Simulation summary

At the r2SCAN+rVV10 with HSE06 band edges level, a nitrogen atom occupying a tellurium lattice site in LaSb3Te6 (No. 11) (at (0.6, 0.25, 0.92), Wyckoff 2e, for the growth condition that minimizes the defect's E_f) shows a defect formation energy E^f for a mid-gap Fermi level of 1.86 eV. According to r2SCAN+rVV10, EuOI (europium oxyiodide) (No. 129) has a net magnetic moment μ of 2.0 Bohr magnetons per atom. According to HSE, an indium atom occupying a silicon lattice site in C40 molybdenum disilicide has an ε(-/0) − E_v of 0.00 eV and an E_c − ε(-/0) of 0.54 eV. According to r2SCAN with HSE06 band edges, hydrogen in an interstitial position in Sc2O2S (scandium oxysulfide) (No. 194) (in the growth regime where the defect forms most readily) has a formation energy (charge +1, Fermi level at VBM) of 0.34 eV and a formation energy (charge -1, Fermi level at VBM) of 3.72 eV. At the r2SCAN with HSE06 band edges level, Li on Zn's site in CdZnS2 (Pna21) (remark: further charges may be stable) shows an ε(-/0) − E_v of 0.40 eV and an E_c − ε(-/0) of 2.29 eV. According to r2SCAN+rVV10, the (001) facet of Ba5SSe4 (No. 71) (a half-occupied layer of BaS termination above BaSe) has a direction-averaged surface stress (tensile positive) of 0.3 N/m. According to HSE, a missing oxygen atom in La3O3Sb (No. 12) (4i position, fractional coordinates 0.31, 0, 0.59) has an ε(0/+) − E_v of 0.68 eV, an E_c − ε(0/+) of 0.62 eV, an ε(-/0) − E_v of 0.76 eV, an E_c − ε(-/0) of 0.54 eV, an ε(2-/-) − E_v of 1.14 eV and an E_c − ε(2-/-) of 0.16 eV. According to r2SCAN with HSE06 band edges, a missing fluorine atom in BaMgF4 (barium magnesium fluoride) (No. 36) (at (0, 0.48, 0.35), Wyckoff 4a) has a full width at half maximum of the emission band at 300 K for hole capture at charge 0 of 0.81 eV.